Task: estimate the PBEsol on r2SCAN geometries result for V at an Hf site in a-Hf41Si11N48 (avg. over sites) (remark: not checked against measurements; a learned potential made the glass; some hops differ from the host atom's; sites were chosen for an easy hop of the host's atom).
Answer: solute–vacancy binding energy for an adjacent Hf vacancy (positive = attraction) -0.41 eV and Q − Q_self for the vacancy hop, with Hf as the self-diffusing atom (barrier difference less binding) -0.34 eV